HfO<sub>2</sub> in the monoclinic P21/c phase with cation-site fractions of 6.25% Al and 3.12% Si and a compensating O-site vacancy fraction of 1.56%, stress-free, one quasi-random Hf29Al2SiO63 cell by r²SCAN+rVV10 => average clamped static dielectric constant 16.9, lowest principal low-frequency permittivity at constant strain, electronic plus ionic 14.3, ε<sub>2</sub>^S (static, ε<sub>1</sub>^S ≤ ε<sub>2</sub>^S ≤ ε<sub>3</sub>^S, principal values) 17.2, largest eigenvalue of the static dielectric tensor at fixed strain 19.3
cation-codoped polar orthorhombic HfO<sub>2</sub> containing Sc (3.12% of cation sites) and Ta (3.12% of cation sites), stress-free, one quasi-random Hf30ScTaO64 cell by r²SCAN+rVV10 => average clamped static dielectric constant 21.3, static dielectric constant along the long a axis at fixed strain 19.0, low-frequency dielectric constant along [010], clamped cell 23.1, clamped static relative permittivity along the polar axis c 21.6
Dy-doped, O-deficient anatase TiO<sub>2</sub> (2 Dy_Ti + 1 V_O in 12 f.u.), lowest arrangement found, stress-free, space group P1, the ideal anatase cell's axes a ≤ b, single domain at 0 K and fixed strain by DFT-PBEsol (remark: the same calculation in r2SCAN+rVV10 missed its lab check; the anatase cell is partly reconstructed; the cell is polar, so this may be a frozen ferroelectric's response) => isotropic average of the static dielectric tensor 30.3, zero-frequency relative permittivity along a 26.6, b-axis static dielectric constant 33.2, static dielectric tensor component ε<sub>cc</sub> 31.0
P42/nmc tetragonal Hf<sub>0.5</sub>Zr<sub>0.5</sub>O<sub>2</sub> containing 6.25% gadolinium and 6.25% tantalum on the metal sites, stress-free, one quasi-random Hf14Zr14Gd2Ta2O64 cell by DFT-HSE06 (remark: the same calculation in r2SCAN+rVV10 missed its lab check; the tetragonal cell is distorted, and is tetragonal only on average; linear only in small fields) => average clamped static dielectric constant 43.9, lowest principal low-frequency permittivity at constant strain, electronic plus ionic 19.5, ε<sub>2</sub>^S (static, ε<sub>1</sub>^S ≤ ε<sub>2</sub>^S ≤ ε<sub>3</sub>^S, principal values) 51.4, largest eigenvalue of the static dielectric tensor at fixed strain 60.9
Si-substituted HfO<sub>2</sub> with the tetragonal P42/nmc structure and an Si cation fraction of 6.25%, clamped to the polar phase's (001) plane at -2% biaxial strain, in its own lowest orientation, one quasi-random Hf30Si2O64 cell by DFT-PBEsol (remark: the same calculation in r2SCAN+rVV10 missed its lab check; the tetragonal cell is distorted, and is tetragonal only on average) => average clamped static dielectric constant 24.6, mechanically clamped static dielectric constant in the film's thickness direction, with the fourfold axis in that direction 19.7, lowest principal low-frequency permittivity at constant strain, electronic plus ionic 19.2, ε<sub>2</sub>^S (static, ε<sub>1</sub>^S ≤ ε<sub>2</sub>^S ≤ ε<sub>3</sub>^S, principal values) 23.6, largest eigenvalue of the static dielectric tensor at fixed strain 31.1
perovskite SrHfO3 with 1 Mg for Hf and 2 La for Sr in 8 formula units, lowest arrangement found, stress-free, space group P1, pseudocubic axes a ≤ b ≤ c, single domain at 0 K and fixed strain by DFT (LDA) (remark: the same calculation in r2SCAN+rVV10 missed its lab check) => isotropic average of the static dielectric tensor 26.9, zero-frequency relative permittivity along a 27.5, b-axis static dielectric constant 26.4, static dielectric tensor component ε<sub>cc</sub> 26.6
rutile-phase TiO<sub>2</sub> containing 2 Ga in place of Ti and 1 vacant O site per 8 formula units, lowest arrangement found, (001) film at +2% biaxial strain, space group P1, the ideal rutile cell's axes a ≤ b, single domain at 0 K and fixed strain by DFT-PBEsol (remark: the same calculation in r2SCAN+rVV10 missed its lab check; the cell is polar, so this may be a frozen ferroelectric's response; undoped rutile TiO2 comes out much too soft) => isotropic average of the static dielectric tensor 87.3, zero-frequency dielectric constant for E ⊥ film plane 55.0, zero-frequency relative permittivity along a 78.3, b-axis static dielectric constant 128, static dielectric tensor component ε<sub>cc</sub> 55.1
layered Ruddlesden-Popper perovskite Sr<sub>3</sub>Ti<sub>2</sub>O<sub>7</sub>, (001) film clamped to the lattice of SrRuO3, space group I4/mmm, the ideal Ruddlesden-Popper cell's axes a ≤ b, single domain at 0 K and fixed strain by r²SCAN+rVV10 with PBEsol's Born charges and ε∞ (remark: this method missed its lab check) => isotropic average of the static dielectric tensor 162, zero-frequency dielectric constant for E ⊥ film plane 26.8, zero-frequency relative permittivity along a 229, b-axis static dielectric constant 229, static dielectric tensor component ε<sub>cc</sub> 26.8